formula; symmetry; method; remark; result
monoclinic Na3RuF7; Cm, no. 8; SevenNet-l3i5 (machine-learned potential); -; lowest optical phonon at the zone centre (negative if imaginary) 48.79 cm⁻¹
monoclinic Ba4PtPd; C2/m, no. 12; PET-OMat-S (machine-learned potential); -; lowest optical phonon at the zone centre (negative if imaginary) 34.97 cm⁻¹
trigonal Cd5HgS5Te; P3m1, no. 156; MACE-MPA-0 (machine-learned potential); -; lowest optical phonon at the zone centre (negative if imaginary) 19.32 cm⁻¹
MgCdGe2O4; Pmm2; SevenNet-0+D3(BJ) (machine-learned potential); doubtful: it relaxed to a cell whose proportions differ from the given one's by over 8%; lowest optical phonon at the zone centre (negative if imaginary) -200.6 cm⁻¹
monoclinic SrCaV2O7; C2, no. 5; GGA-PBEsol; -; "lowest optical phonon at the zone centre (negative if imaginary) 79.88 cm⁻¹; mean electronic relative permittivity 3.636; long-wavelength refractive index (mean over directions) 1.907"
orthorhombic OsRhPtNi; Pmmm, no. 47; SevenNet-0 (machine-learned potential); -; lowest optical phonon at the zone centre (negative if imaginary) 42.54 cm⁻¹
orthorhombic TiGe3; Cmcm, no. 63; MACE-MPA-0 (machine-learned potential); -; lowest optical phonon at the zone centre (negative if imaginary) 63.26 cm⁻¹
tetragonal MgPt2Al; P4/mmm, no. 123; GGA-PBEsol; -; lowest optical phonon at the zone centre (negative if imaginary) 76.55 cm⁻¹
CaOsCoC2; I-4m2; HSE06 hybrid DFT; -; lowest optical phonon at the zone centre (negative if imaginary) 89.35 cm⁻¹
tetragonal Co2NiGe3; P4/mmm, no. 123; PET-OMat-S (machine-learned potential); -; lowest optical phonon at the zone centre (negative if imaginary) 48.61 cm⁻¹
monoclinic Ca2CrTaO6; C2/m, no. 12; MACE-MPA-0+D3(BJ) (machine-learned potential); -; lowest optical phonon at the zone centre (negative if imaginary) 79.40 cm⁻¹
V4ZnC2As; P-6m2; PET-OMat-S (machine-learned potential); -; lowest optical phonon at the zone centre (negative if imaginary) 100.2 cm⁻¹
BeTiIrAl; F-43m; B1WC; -; lowest optical phonon at the zone centre (negative if imaginary) 202.3 cm⁻¹
rhombohedral CsRb3Gd4S8; R-3m, no. 166; r2SCAN meta-GGA; -; lowest optical phonon at the zone centre (negative if imaginary) 56.36 cm⁻¹
cubic Hf3Sn; Pm-3n, no. 223; PET-OMat-S (machine-learned potential); -; lowest optical phonon at the zone centre (negative if imaginary) 68.02 cm⁻¹
VAsO5; P4/nmm; SevenNet-0+D3(BJ) (machine-learned potential); -; lowest optical phonon at the zone centre (negative if imaginary) -81.26 cm⁻¹